Calculated properties

r2SCAN+rVV10 gives Sr3Fe2O4F2 in I4/mmm a near-Fermi-level density of states (DOS, window half-width ≈ 0.4 eV) of 0.267 states/eV per atom, a spin polarization near EF of -70.52 % and a maximum atom-resolved spin moment of 3.387 Bohr magnetons.

r2SCAN+D3(BJ) predicts that C10H4As2S2 in P21/c has a near-Fermi-level density of states (DOS, window half-width ≈ 0.4 eV) of 0.100 states/eV per atom.

DFT-LDA gives Hf2SnV2Se10 in P-3m1 a near-Fermi-level density of states (DOS, window half-width ≈ 0.4 eV) of 0.467 states/eV per atom, a spin polarization near EF of 43.81 %, a Hill-averaged shear modulus GH of 25.65 GPa, a VRH-averaged elastic modulus E of 63.70 GPa, a single-crystal elastic constant C11 of 109.5 GPa and a single-crystal elastic constant C12 of 25.90 GPa.

DFT (r2SCAN) gives HfMoZr4N6 in Pm (+2.4% uniaxial strain along [001], other dimensions held) a near-Fermi-level density of states (DOS, window half-width ≈ 0.4 eV) of 0.318 states/eV per atom, an E_strain of 8.720 meV atom⁻¹ and an applied uniaxial stress (σ > 0 for tension) of 9.870 GPa.

TASK gives 4Ha-TaSe2 (biaxially strained by +3% in the (0001) plane) a near-Fermi-level density of states (DOS, window half-width ≈ 0.4 eV) of 0.640 states/eV per atom.

v2-sregTM predicts that La3Y3P2As4 in C2 (+3% uniaxial strain along [010]) has a near-Fermi-level density of states (DOS, window half-width ≈ 0.4 eV) of 0.118 states/eV per atom.

optB88-vdW gives IrSn4 in P3121 a near-Fermi-level density of states (DOS, window half-width ≈ 0.4 eV) of 0.278 states/eV per atom.

DFT (PBEsol) gives Ti9Cd3CN2 in P-3m1 a near-Fermi-level density of states (DOS, window half-width ≈ 0.4 eV) of 0.737 states/eV per atom.

DFT (PBEsol) gives LaYScGaC in Pmmm a near-Fermi-level density of states (DOS, window half-width ≈ 0.4 eV) of 0.563 states/eV per atom.

WC predicts that SnPtS2Te2 in Imm2 (-1% [010] uniaxial strain) has a near-Fermi-level density of states (DOS, window half-width ≈ 0.4 eV) of 0.239 states/eV per atom.

SOGGA gives PtCo5Al6 in Cmmm (at a pressure of 8 GPa) a near-Fermi-level density of states (DOS, window half-width ≈ 0.4 eV) of 0.499 states/eV per atom, a spin polarization near EF of 18.38 % and a maximum atom-resolved spin moment of 0.277 Bohr magnetons.

DFT (r2SCAN) gives U2RhCd8 in P4/mmm a near-Fermi-level density of states (DOS, window half-width ≈ 0.4 eV) of 0.899 states/eV per atom.

optPBE-vdW gives BaCaMnCoO5 in I4/mmm (+2% strain along [001], no Poisson relaxation) a near-Fermi-level density of states (DOS, window half-width ≈ 0.4 eV) of 0.541 states/eV per atom, a spin polarization near EF of -37.80 % and a maximum atom-resolved spin moment of 3.074 Bohr magnetons.

rev-vdW-DF2 gives Sr3Ta2ZrO9 in P-3m1 a near-Fermi-level density of states (DOS, window half-width ≈ 0.4 eV) of 0.211 states/eV per atom.

DFT (PBEsol) predicts that Mn2Ti3GaS8 in R-3m (with the lattice vectors of Mn2Cr3GaS8) has a near-Fermi-level density of states (DOS, window half-width ≈ 0.4 eV) of 0.561 states/eV per atom, a spin polarization near EF of -34.26 %, a Hill-averaged shear modulus GH of 27.86 GPa, a VRH-averaged elastic modulus E of 75.80 GPa, a single-crystal elastic constant C11 of 127.2 GPa and a single-crystal elastic constant C12 of 65.56 GPa.

DFT (PBEsol) predicts that Mn7Pd9 in I4/mmm (+2.4% (110) biaxial strain, out-of-plane dimension fixed) (remark: not the ground state) has a near-Fermi-level density of states (DOS, window half-width ≈ 0.4 eV) of 0.467 states/eV per atom, a spin polarization near EF of -23.17 %, a maximum atom-resolved spin moment of 3.958 Bohr magnetons, an E_strain of 16.87 meV atom⁻¹ and an avg. in-plane stress (+ = tension) of 7.571 GPa.